Computed values

formula  system  theory  remark  result
gaseous GeBrI3  name: bromotriiodogermane  PBE0-D3(BJ)//ωB97X-D3(BJ)  not checked against measurements  adiabatic ionisation potential (AIP) for forming the rearranged cation 9.10 eV; AEA 2.68 eV
gaseous SiH3Cl  name: chlorosilane  r²SCAN-D4//ωB97X-D3(BJ)  -  adiabatic ionization potential 10.98 eV
gaseous Sb  name: antimony atom  ωB97M-V//ωB97X-D3(BJ)  not checked against measurements; an atom's spin-orbit lowering may be too small  adiabatic ionization potential 8.58 eV
gaseous triaz  name: the neutral radical of the 1,3-diisopropyltriazenido ligand  r²SCAN-D4//ωB97X-D3(BJ)  -  adiabatic ionization potential 6.45 eV
gaseous AlH(OH)2  name: hydridodihydroxoaluminium  r²SCAN-D4//ωB97X-D3(BJ)  not checked against measurements; a structure keeps a stray imaginary mode  adiabatic ionization potential 10.37 eV
gaseous C6H6O3P (SMILES [O]P(=O)(O)c1ccccc1)  -  ωB97M-V//ωB97X-D3(BJ)  not checked against measurements; a ground state's spin is unsure  adiabatic ionization potential 9.51 eV
gaseous Ti(SiH3)4  name: tetrakis(silyl)titanium  B2GP-PLYP-D3(BJ)//ωB97X-D3(BJ)  not checked against measurements  adiabatic ionisation potential (AIP) for forming the rearranged cation 5.41 eV; EA_vert 2.32 eV; AEA 2.71 eV; anion vertical electron detachment energy (VEDE) 2.96 eV
gaseous CF3CFC(O)CF2CF3  -  ωB97M-V//ωB97X-D3(BJ)  not checked against measurements  adiabatic ionisation potential (AIP) for forming the rearranged cation 9.65 eV
gaseous Ba(OH)2  name: dihydroxobarium  B2GP-PLYP-D3(BJ)//ωB97X-D3(BJ)  not checked against measurements  adiabatic ionization potential 8.16 eV; EA_vert 0.24 eV; AEA 0.32 eV; anion vertical electron detachment energy (VEDE) 0.34 eV
gaseous Si(allyl)Cl2  name: (allyl)dichlorosilicon  ωB97M-V//ωB97X-D3(BJ)  not checked against measurements  adiabatic ionization potential 6.86 eV
gaseous FeCp(SiH3)(CO)  name: carbonyl(cyclopentadienyl)(silyl)iron  PBE0-D3(BJ)//ωB97X-D3(BJ)  not checked against measurements; a ground state's spin is unsure  adiabatic ionisation potential (AIP) for forming the rearranged cation 6.92 eV
gaseous NCO  name: the neutral radical of the isocyanato ligand  PBE0-D3(BJ)//ωB97X-D3(BJ)  -  adiabatic ionization potential 11.72 eV